{"compound": "gaseous AgMe", "system": "name: methylsilver", "method": "ωB97X-D3(BJ)", "r(Ag-C) [Å]": 2.091}
{"compound": "gaseous AgMe⁻", "system": "doublet, anion of: methylsilver", "method": "ωB97X-D3(BJ)", "r(Ag-C) [Å]": 2.169}
{"compound": "gaseous Ag(CO)⁻", "system": "singlet, in loosely held pieces, anion of: carbonylsilver", "method": "ωB97X-D3(BJ)", "r(Ag-C) [Å]": 3.680}
{"compound": "gaseous Ag(CO)⁺", "system": "singlet, cation of: carbonylsilver", "method": "ωB97X-D3(BJ)", "r(Ag-C) [Å]": 2.176}